Formula & Symmetry & Case & Theory & Remark & Substitution energy E_sub [eV] \\
\hline
Ga3Al2N2As3 & Cm & Pb substituting for Al (next to 2 N), 1 in 8 & GAM & doubtful: it includes the strain energy of another functional's geometry & 0.65 \\
Al2CoS4 & I4_1/amd & Hg at the Al position, 1 in 8 & LDA & not the ground state; doubtful: it includes the strain energy of another functional's geometry & 3.32 \\
FeMn2O9Sr3 & P3m1 & Sc at the Sr position (site 2 of 3), 1 in 9 & LDA & doubtful: it includes the strain energy of another functional's geometry & -0.40 \\
PbS2Zn & P3m1 & P at the S position (site 4 of 4), 1 in 16 & HSE06+D3(BJ) & doubtful: it includes the strain energy of another functional's geometry & 1.37 \\
monoclinic gallium(III) oxide & - & Ca at the Ga position (4-fold site), 1 in 12 & PBEsol & - & 0.89 \\
Al3In2RhY3 & P31m & Fe at the Al position, 1 in 9 & r2SCAN & - & 1.68 \\
Sc4Pt2PdAg & R-3m & Hf substituting for Sc (8-fold site), 1 in 16 & BEEF-vdW & doubtful: it includes the strain energy of another functional's geometry & 0.58 \\
MoSiV2 & P4_2/mmc & Hf at the vanadium position, 1 in 16 & HSE06 & doubtful: it includes the strain energy of another functional's geometry & 1.38 \\
fluorite-type platinum dialuminide & Fm-3m & Cr at the Al position, 1 in 16 & optPBE-vdW & doubtful: it includes the strain energy of another functional's geometry & 1.81 \\
Ag7Cu2In3 & Pm & Cd substituting for In (12-fold site), 1 in 9 & r2SCAN & - & 0.04 \\
Al3As8Ga2In3 & Cm & Zn at the Ga position (site 1 of 2), 1 in 6 & MACE-MPA-0+D3(BJ) (machine-learned potential) & - & 0.49 \\
Pb4SSeTe2 & R-3m & As at the Se position, 1 in 4 & optB88-vdW & doubtful: it includes the strain energy of another functional's geometry & 1.61 \\
Ca3As2P & P-62m & Sc substituting for Ca (site 2 of 2), 1 in 18 & PET-OMAD-S (machine-learned potential) & - & -0.24 \\
Ag2CuAsO4 & P1 & Au substituting for Ag (8-fold site), 1 in 10 & AM05 & doubtful: it includes the strain energy of another functional's geometry & 1.05 \\
AgAl9CuTi & P4mm & Sn at the Al position (next to 8 Al, 2 Cu and 2 Ti), 1 in 36 & PET-OMAD-S (machine-learned potential) & - & 0.66 \\
Ag6CaGa4 & P-6m2 & Sn at the Ga position (9-fold site), 1 in 12 & HSE06 & - & 0.36 \\